1. 1T-tin diselenide, 2D sheet, 1 ML: LDA electron affinity χ 5.38 eV; vs measured: SnSe2 (P-3m1): electron affinity = 5.18 eV (n-type)
2. ZnSiSb₂ in #160, (112̄0) surface, 10.7 Å thin film: r²SCAN+SOC (remark: doubtful: it includes the strain energy of another functional's geometry) surface energy 0.50 J/m²
3. Sn3Se2Te in P-3m1, Br substituting for Te, 1 in 4: PET-OMat-S (machine-learned potential) substitution energy E_sub -0.31 eV
4. LiF (lithium fluoride), (110) surface, 21.3 Å thin film: PBEsol ionization potential (IP) 7.19 eV; vs measured: LiF (Fm-3m): ionisation energy = 12 eV (approximate value, top of F 2p valence band)
5. TiMoSi₂ in #44, (100) surface, 9.2 Å thin film: PBEsol vacuum work function 3.88 eV
6. wurtzite ZnS in P63mc, neutral O interstitial, 36-atom cell, Zn-rich: PBE+D4 (remark: doubtful: it includes the strain energy of another functional's geometry) energy of formation 0.46 eV
7. Ta2V2TeSe7, sheet: HSE06 (remark: doubtful: this k-mesh is coarse for a metal) vacuum work function 5.35 eV
8. ScZrCu2 in P4/mmm, (110) surface, 9.0 Å film: PBEsol DOS within ~0.2 eV of EF 1.174 states/eV per atom
9. TaW₂ in #164, (101̄0) surface, 11.8 Å thin film: PBE vacuum work function 4.17 eV
10. GeSi3 in Pmn21, (110) surface, 10.4 Å film, hydrogen-capped: PBE (remark: doubtful: it includes the strain energy of another functional's geometry) surface formation energy with respect to the bulk and H₂ molecules 0.294 J/m²
11. Sc2GeHfO7 in Cm, (010) surface, 8.8 Å film: BLYP electron affinity χ 2.70 eV
12. Cs₂LiInCl₆ in #225, O-on-Cl substitution, dopant: O, 8.33%: HSE06@PBE (remark: doubtful) calculated max. energy gap near EF 2.614 eV
13. SiGe₂N₄ in #11, neutral Ge vacancy (site 1 of 2), 28-atom supercell, referenced to the pure elements: MACE-MPA-0 (machine-learned potential) energy of formation 9.04 eV
14. ThCoSi3 in I4mm, Al substituting for Si (5-fold site), 1 in 15: r2SCAN a-axis lattice constant 4.172 Å, lattice parameter c 9.459 Å, mean dopant–nearest-neighbour distance 2.376 Å, relative change in volume per atom 0.828 %
15. MoSi2-type Ti₂Zn in #139, Cd-on-Zn substitution, substitution level 1/9: LAK DOS within ~0.4 eV of EF 0.722 states/eV per atom
16. CoNi₆ in #12: PET-OMat-S (machine-learned potential) Hill shear modulus 96.68 GPa, E_Hill 249.8 GPa, polycrystalline Poisson's ratio ν (Hill average) 0.292, vL (polycrystal) 6.030 km s⁻¹, S-wave velocity of the polycrystalline material 3.268 km s⁻¹, ΘD (elastic) 491.6 K